Simulation summary

Co5Ni2 (C2/m), (001) surface, 5.4 Å film by AM05 => net spin moment 1.48 μ_B/atom
RhPt2, film, in (001) orientation,, approximately 12 Å thick, with Ni on the outermost Pt sites by PBEsol => net spin moment 0.30 μ_B/atom